P2_1/c Ca3WO6 (010)/Fd-3m Ge (110) heterointerface, coincidence cell 3 | r²SCAN+rVV10 with HSE06 band edges | barrier height for holes going from Ca3WO6 to Ge: -4.23 eV | barrier height for electrons going from Ge to Ca3WO6: -0.284 eV
C2/c Cu6Sn5(100) on Fm-3m HfO2(110) | r²SCAN+rVV10 (remark: this method failed a lab check: work of separation) | ideal work of separation (W_sep): 0.886 J/m²
Fm-3m Au (111) grown on P4/nmm HfSiS (001) | r²SCAN+rVV10 | ideal work of separation (W_sep): 0.815 J/m² | minimum interfacial distance: 2.55 angstrom | Φ(Au) − Φ(HfSiS): 0.497 eV
bilayer with BiBrTe on top of ZrS3 | r²SCAN+rVV10 | interface binding energy: 13.8 meV Å⁻² | interlayer separation: 3.56 angstrom | dipole-induced potential step at the interface: 0.00517 eV
Cmcm FeAl6 (001) grown on Fm-3m Cu (110), coincidence cell 3 | r²SCAN+rVV10 | ideal work of separation (W_sep): 3.24 J/m² | minimum interfacial distance: 2.32 angstrom | Φ(FeAl6) − Φ(Cu): -0.0919 eV
C2/c Nb2O5 (100) grown on P4_12_12 SiO2 (101) | r²SCAN+rVV10 | minimum interfacial distance: 1.62 angstrom
Pbcn CaNb2O6 (100) grown on P6_3mc ZnO (11-20) | r²SCAN+rVV10 | ideal work of separation (W_sep): 1.45 J/m² | minimum interfacial distance: 2.03 angstrom | interfacial dipole shift: -3.72 eV
P6/mmm YSi2 (10-10) grown on Pnnm Bi2O2S (110), coincidence cell 3 | r²SCAN+rVV10 (remark: this method failed a lab check: work of separation) | ideal work of separation (W_sep): 0.610 J/m²
Im-3m Ta (110) grown on P2_13 CoSi (100), coincidence cell 2 | r²SCAN+rVV10 | ideal work of separation (W_sep): 4.51 J/m² | minimum interfacial distance: 2.39 angstrom | Φ(Ta) − Φ(CoSi): 0.324 eV
bilayer with phosphorene on top of SnSe | r²SCAN+rVV10 with HSE06 band edges | barrier height for electrons going from SnSe to phosphorene: -0.574 eV
Ni6Fe5Ge (P4/mmm, No. 123) | r²SCAN | average volume per atom: 11.3 Å³/atom
P-6m2 MoP(10-10) on Fm-3m BaTe(100) | r²SCAN+rVV10 | minimum interfacial distance: 2.70 angstrom | interfacial dipole shift: 1.71 eV
Fm-3m Ag(100) on P4/nmm SrHBr(001) | r²SCAN+rVV10 | minimum interfacial distance: 3.16 angstrom | interfacial dipole shift: 0.452 eV
Fm-3m LiBr (100)/Fd-3m Si (100) heterointerface, coincidence cell 2 | r²SCAN+rVV10 with HSE06 band edges | barrier height for holes going from LiBr to Si: -2.92 eV | barrier height for electrons going from Si to LiBr: 2.10 eV
a-SiO2/FeW interface | r²SCAN (remark: a learned potential made the glass) | EWF: 4.22 eV | vacuum WF of the gate electrode with the dielectric removed: 4.34 eV | unrelaxed work of separation: 1.39 J/m²
P-4m2 AlGaAs2(001) [zincblende (100)] on Pnma YCuS2(100) | r²SCAN+rVV10 with HSE06 band edges | barrier height for holes going from AlGaAs2 to YCuS2: 1.10 eV | barrier height for electrons going from YCuS2 to AlGaAs2: 0.201 eV
F-43m GaAs (110) grown on R-3m RbLaS2 (10-11) | r²SCAN+rVV10 | ideal work of separation (W_sep): 0.384 J/m² | minimum interfacial distance: 2.35 angstrom | interfacial dipole shift: 1.57 eV
P63/mmc Zr2N2S(10-10) on Cmcm Al2TiO5(011) | r²SCAN+rVV10 with HSE06 band edges | barrier height for holes going from Zr2N2S to Al2TiO5: 2.12 eV | barrier height for electrons going from Al2TiO5 to Zr2N2S: -1.17 eV
F-43m HoNiSb (110)/F-43m GaAs (110) heterointerface | r²SCAN+rVV10 with HSE06 band edges (remark: 4f levels left out) | barrier height for holes going from HoNiSb to GaAs: 0.259 eV | barrier height for electrons going from GaAs to HoNiSb: -0.633 eV
I4/mmm Ba2ZrO4 (001) grown on Fm-3m SrTe (100) | r²SCAN+rVV10 | ideal work of separation (W_sep): 0.433 J/m² | minimum interfacial distance: 2.56 angstrom | interfacial dipole shift: -1.42 eV
Pmmn Cu3Sn(001) on P-4m2 AlInP2(001) [zincblende (100)] | r²SCAN+rVV10 with HSE06 band edges (remark: this method failed a lab check: a barrier's change between two metals on one substrate) | electron injection barrier: 1.31 eV | hole injection barrier: 0.876 eV
P2_12_12_1 As2O5 (100) grown on I4/mmm La2O2Te (103) | r²SCAN+rVV10 | ideal work of separation (W_sep): 1.49 J/m² | minimum interfacial distance: 2.38 angstrom | interfacial dipole shift: 2.43 eV
calcite-type aluminum orthoborate, species: O2 | r²SCAN | decomposition energy per O2 released: 8.32 eV per molecule | relative mass loss Δm/m_0 for the first O2 release step: 12.4 %
I4/mmm SrGa4 (101) grown on R-3m RbErO2 (0001) | r²SCAN+rVV10 | minimum interfacial distance: 3.57 angstrom | interfacial dipole shift: 3.02 eV